DFT results

Formula  Symmetry  Case  Method  Volume [Å³/atom]
Sr₂Sc₂O₅  No. 123  (100) in-plane biaxial strain of -1.5%  DFT (PBEsol)  14
hexagonal SrNiO₃  -  (11-20) in-plane biaxial strain of +2.4%  HSE06 hybrid DFT  12